Computed values

| Compound | Space group | Case | Functional | Remark | ²⁹Si Fermi contact term [MHz] | Anisotropic ²⁹Si hyperfine constant b (A∥ = a + 2b) [MHz] |
|---|---|---|---|---|---|---|
| 4H-silicon carbide | P63mc | (F_{C} + Ti_{Si}) complex, 4H polytype, charge 0, spin 1/2, on the hexagonal site of Si and the quasi-cubic site of C, about Cs symmetry, nucleus: Si with 4 C at 1.87 to 1.90 Å, 3.25 Å from the atom with the most spin, mean of 2 alike | PBEsol on HSE06 geometries | the isotropic part lacks core polarization | -9.65 | -0.49 |